{"compound": "Ca3BiN(100) on ScAlN2(010) [wurtzite (10-10)], fit 3", "method": "r²SCAN+rVV10", "W_sep [J m⁻²]": 1.71, "shortest interatomic distance across the interface [Å]": 2.14, "interface dipole potential [eV]": -0.293}
{"compound": "AgInO2(01-12) on PbS(100)", "method": "r²SCAN+rVV10", "W_sep [J m⁻²]": 0.697, "shortest interatomic distance across the interface [Å]": 2.40, "interface dipole potential [eV]": 0.394}
{"compound": "MgS(100) on TlBiS2(10-11), fit 2", "method": "r²SCAN+rVV10", "W_sep [J m⁻²]": 0.332, "shortest interatomic distance across the interface [Å]": 2.69, "interface dipole potential [eV]": 0.536}
{"compound": "SrTe(100) on ZnO(10-10)", "method": "r²SCAN+rVV10", "W_sep [J m⁻²]": 0.889, "shortest interatomic distance across the interface [Å]": 2.43, "interface dipole potential [eV]": -0.936}
{"compound": "PbF2(110) on InP(110)", "method": "r²SCAN+rVV10", "W_sep [J m⁻²]": 0.830, "shortest interatomic distance across the interface [Å]": 2.13, "interface dipole potential [eV]": -0.931}
{"compound": "Ni2Si(001) on AgCoO2(0001)", "method": "r²SCAN+rVV10", "remark": "this method failed a lab check: work of separation", "W_sep [J m⁻²]": 2.62}
{"compound": "Zr2Ni(110) on Al(100)", "method": "r²SCAN+rVV10", "W_sep [J m⁻²]": 3.38, "shortest interatomic distance across the interface [Å]": 2.79, "work function difference (Zr2Ni minus Al) [eV]": -0.861}
{"compound": "Ni3Sn4(100) on MoN(10-11)", "method": "r²SCAN+rVV10", "W_sep [J m⁻²]": 2.54, "shortest interatomic distance across the interface [Å]": 1.82, "work function difference (Ni3Sn4 minus MoN) [eV]": 0.590}
{"compound": "Pb3O4(100) on AgBr(110), fit 2", "method": "r²SCAN+rVV10", "W_sep [J m⁻²]": 0.498, "shortest interatomic distance across the interface [Å]": 2.23, "interface dipole potential [eV]": -0.697}
{"compound": "Si(100) on SrP(10-10)", "method": "r²SCAN+rVV10", "W_sep [J m⁻²]": 1.81, "shortest interatomic distance across the interface [Å]": 2.26, "interface dipole potential [eV]": 1.87}
{"compound": "AlP(110) on AlAs(110)", "method": "r²SCAN+rVV10", "W_sep [J m⁻²]": 2.11, "shortest interatomic distance across the interface [Å]": 2.38, "interface dipole potential [eV]": 0.00969}
{"compound": "Pm-3m FeRh(100) on Pnma AlO2H(100)", "method": "r²SCAN+rVV10", "remark": "this method failed a lab check: work of separation", "W_sep [J m⁻²]": 0.781}